First-principles data

| compound | symmetry | case | functional | remark | result | measured |
|---|---|---|---|---|---|---|
| TeSeO₆ | R3̄ | 1/1 SL | DFT-PBEsol | - | S-wave velocity of the polycrystalline material 4.376 km/s; ΘD (elastic) 649.2 K | - |
| Sc₄S | R3̄m | - | DFT (LDA) | - | E_form -0.82 eV/atom | - |
| Cd2HgBe2S5 | R3m | - | DFT-r2SCAN | - | E_form -0.72 eV/atom | - |
| LiN₃ | R3̄m | - | BLYP+D3(BJ) | - | E_form -0.41 eV/atom | LiN3 (C2/m): formation enthalpy = 10.8 kJ/mol (298 K) |
| Tl2In3P3S3 | Pm | - | DFT-HSE06 | - | calculated minimum vertical band gap 1.190 eV | - |
| In₂Ga₂AsSb₂P | Pm | - | DFT-PBEsol | - | calculated band gap 0.00 eV | - |
| FeCu₂Ga₄ | I4/mmm | at the lattice parameters of FeCu₂Al₄ | DFT-HSE06 | - | calculated band gap 0.00 eV | - |
| Mg₄Pt₃AuGa₂ | C2 | +3% equibiaxial strain in (001) | DFT-HSE06 | - | calculated band gap 0.00 eV | - |
| Li₃Lu₂ScPt₃Pb₃ | Imm2 | - | DFT-r2SCAN | without LO-TO splitting | maximum zone-center phonon frequency (no LO-TO splitting) 342 cm^-1 | - |
| Ru₂HfGe₂ | I4/mmm | - | mBEEF | - | calculated band gap 0.00 eV | - |
| SnZrCl6 | R-3 | - | SOGGA | - | atomic volume 27.0 Å³/atom | - |
| Ag3ZrF7 | Cm | - | SevenNet-0 (machine-learned potential) | - | atomic volume 16.2 Å³/atom | - |
| Hf₂InN | R3m | - | DFT-PBEsol | - | E_form -1.12 eV/atom | - |
| Nb₆Cu₃Ag | Amm2 | - | PET-OMat-S (machine-learned potential) | - | softest optical mode frequency at q = 0 (negative if unstable) 50.05 cm^-1 | - |
| TaO₂At | Cmcm | - | HSE06+D3(BJ) | - | calculated band gap 0.86 eV | - |
| SnSi₆C | P4̄2m | - | GFN1-xTB (tight binding) | - | C11 145.0 GPa; C12 83.38 GPa; C13 80.86 GPa; C33 135.5 GPa; C44 49.55 GPa | - |
| LaSc2NS2 | P-3m1 | - | HISS | without LO-TO splitting | maximum zone-center phonon frequency (no LO-TO splitting) 446 cm^-1 | - |
| BaMgAsF | P4/nmm | - | PET-OMAD-S+D3(BJ) (machine-learned potential) | - | direction-averaged lattice contribution to the thermal conductivity at 300 K 5.191 W/(m K); lattice contribution to the thermal conductivity normal to the c axis at 300 K 6.334 W/(m K); phonon thermal conductivity along the c-axis at 300 K 2.906 W/(m K); average lattice thermal conductivity of the isotopically pure crystal at 300 K 5.325 W/(m K) | - |
| Bi₂Si₂O₇ | C2/m | 12 GPa | DFT-PBEsol | - | static dielectric constant κ 16.2 | - |
| W4Ti3 | R3m | - | DFT-r2SCAN | - | phonon-limited basal-plane resistivity at 300 K 30.80 μΩ-cm; c-axis resistivity due to electron-phonon scattering at 300 K 36.57 μΩ-cm; λe-ph 0.447; mean free path le of conduction electrons at 300 K 4.025 nm | - |
| Ta3Pd | Pm-3n | - | DFT (LDA) | - | density of states within about 0.2 eV of the Fermi energy 1.041 states/eV per atom | - |
| Sr5CaMg2Ag4 | I4/mmm | - | SevenNet-l3i5 (machine-learned potential) | without LO-TO splitting | maximum zone-center phonon frequency (no LO-TO splitting) 146 cm^-1 | - |
| Ag₂HgGeS₄ | I4̄2m | -3% equibiaxial strain in (001) | DFT-r2SCAN | - | calculated band gap 0.69 eV | - |
| Zn₅Se₃Te₂ | R3m | - | DFT-r2SCAN | without LO-TO splitting | maximum zone-center phonon frequency (no LO-TO splitting) 236 cm^-1 | - |